Simulation summary

Within hybrid DFT (HSE06), α-CdCs2I4 is found to have a calculated direct band gap of 3.851 eV.